DFT results

## trigonal RbNaZn2P2 (P-3m1, trigonal)
PBEsol results
effective mass of electrons: 0.14 m_e

## monoclinic Ag2HgGeS2Te2 (C2, monoclinic)
PBEsol+D3(BJ) results
volume: 25.0 Å^3/atom

## monoclinic In3AlP3As (Cm, monoclinic)
PBEsol results
remark: without LO-TO splitting
highest-frequency Γ mode without LO–TO splitting: 410 1/cm

## orthorhombic HfIrCu (Cmcm, orthorhombic)
AM05 results
average DOS within approximately ±0.2 eV of the Fermi level: 0.568 states/eV per atom

## rhombohedral In4AlN4Sb (R3m, rhombohedral)
PBEsol results
remark: without LO-TO splitting
highest-frequency Γ mode without LO–TO splitting: 719 1/cm

## NbRh5 (Cmmm), -2.4% biaxial strain in the (001) plane
r2SCAN results
calculated E_gap: 0.00 eV

## In3Ga3Al2N8 (R3m)
PET-OMAD-S (machine-learned potential) results
formation energy: -0.52 eV atom⁻¹

## NaBa2TlI6 (R3)
LDA results
remark: doubtful: it includes the strain energy of another functional's geometry
formation energy: -1.67 eV atom⁻¹

## rhombohedral Ti2CuAl3 (R-3m, rhombohedral)
TM results
formation energy: -0.40 eV atom⁻¹

## monoclinic In2AlGaAs2Sb2 (Pm, monoclinic)
r²SCAN+D4 results
formation energy: -0.30 eV atom⁻¹

## tetragonal platinum (I4/mmm, tetragonal)
SCAN results
calculated E_gap: 0.00 eV
observed: Pt (phase not stated): band gap 0 eV (a metal, no gap)

## monoclinic Li2CrOCl5 (Cm, monoclinic)
PET-OMat-S (machine-learned potential) results
remark: without LO-TO splitting
highest-frequency Γ mode without LO–TO splitting: 945 1/cm

## tetragonal Mg2PdNi (P4/mmm, tetragonal)
r2SCAN results
unit cell dimension a: 4.219 angstrom
cell length c: 3.313 angstrom
crystallographic density Dx: 6.016 g/cm3
average nearest-neighbor distance: 2.682 angstrom

## cubic Be3HgTe4 (P-43m, cubic), under biaxial strain of -1.5% in the (110) plane
r2SCAN results
volume: 25.1 Å^3/atom

## tetragonal ScRuRh2B (P4/mmm, tetragonal)
r2SCAN results
calculated E_gap: 0.00 eV

## monoclinic V10CoNi (C2/m, monoclinic)
PBEsol results
formation energy: -0.09 eV atom⁻¹